According to HSE, ReNiB2 (Amm2) has a D(E) averaged from about 0.2 eV below to about 0.2 eV above EF of 0.207 states/eV per atom, a ⟨vF⟩ of 5.381 10⁵ m/s, a VRH shear modulus G of 142.9 GPa, a Young's modulus (Voigt–Reuss–Hill average) of 375.9 GPa, a Poisson's ratio from the Hill-averaged bulk and shear moduli of 0.315 and a vL (polycrystal) of 6.550 km s⁻¹.

At the GGA-PBEsol level, hexagonal AgSrCO3F (P-6m2) shows an atomic volume of 14.8 Å^3/atom.

According to GGA-PBEsol, monoclinic Cu2HgGeTe2SSe (Cm) (uniaxial [001] strain of +2.4%, laterally clamped) has a softest optical mode frequency at q = 0 (negative if unstable) of 30.79 1/cm.

According to BLYP, BaSr2Zn (P4/mmm) has a D(E) averaged from about 0.2 eV below to about 0.2 eV above EF of 1.237 states/eV per atom and a ⟨vF⟩ of 2.981 10⁵ m/s.

At the r²SCAN level, orthorhombic Ba2Bi2O7 (Imma) shows a heat of formation of -1.83 eV/atom.

At the HSE level, tetragonal ScZrRuCu (P4mm) shows a D(E) averaged from about 0.2 eV below to about 0.2 eV above EF of 0.540 states/eV per atom.

According to PET-OMat-S (machine-learned potential), tetragonal Ta2Mo (P4/nmm) has a VRH shear modulus G of 56.96 GPa, a Young's modulus (Voigt–Reuss–Hill average) of 156.6 GPa, a single-crystal elastic constant C11 of 301.8 GPa, a single-crystal elastic constant C12 of 170.8 GPa, a single-crystal elastic constant C13 of 162.0 GPa and a single-crystal elastic constant C33 of 276.8 GPa.

According to DFT-LDA, Mg2Zn4S2TeSe3 (C2) has an atomic volume of 23.2 Å^3/atom.

According to HISS, monoclinic BaSrAu4 (C2/m) has a D(E) averaged from about 0.4 eV below to about 0.4 eV above EF of 0.305 states/eV per atom.

According to GGA-PBEsol, CrAl4 (Im-3m) has a bulk modulus B0 of 94 GPa.

At the rSCAN level, tetragonal WMo3 (P4/nmm) (remark: doubtful) shows a D(E) averaged from about 0.2 eV below to about 0.2 eV above EF of 0.475 states/eV per atom.

According to OFR2, AgSn (P2/m) has a D(E) averaged from about 0.4 eV below to about 0.4 eV above EF of 0.343 states/eV per atom.